formula  symmetry  case  method  remark  formation energy [eV]
Ta3MoSi2C6  P3m1, No. 156  neutral C vacancy (site 2 of 6), 48-site supercell, all Δμ = 0 relative to the elemental phases  SevenNet-0 (machine-learned potential)  -  0.86
MoMn2B4  Immm, No. 71  neutral B vacancy (9-fold site), 35-site supercell, all Δμ = 0 relative to the elemental phases  DFT-r2SCAN  -  1.18
vanadium oxytrifluoride (VOF3)  -  neutral O vacancy in a sheet, 40-site supercell, all Δμ = 0 relative to the elemental phases  DFT-r2SCAN  -  2.41
SiS  -  neutral S vacancy in a sheet, 48-atom cell, Si-rich  DFT-r2SCAN  -  1.34
ZrTi3Sb2P2  P3m1  neutral Ti-on-Sb antisite (next to 6 Ti), 32-atom cell, from the pure elements  r2SCAN+rVV10  doubtful: it includes the strain energy of another functional's geometry  3.93
La2GeMoO8  I-4, No. 82  neutral Ge vacancy, 48-site supercell, all Δμ = 0 relative to the elemental phases  DFT (LDA)  doubtful: it includes the strain energy of another functional's geometry  12.00
Y2Ir3AuSi4  C222  neutral Si vacancy (site 2 of 3), 40-atom cell, from the pure elements  DFT-PBEsol  -  2.48
Zn13Al2  R-3m  neutral Zn vacancy (6-fold site), 30-atom cell, Al-rich  optPBE-vdW  doubtful: it includes the strain energy of another functional's geometry  0.57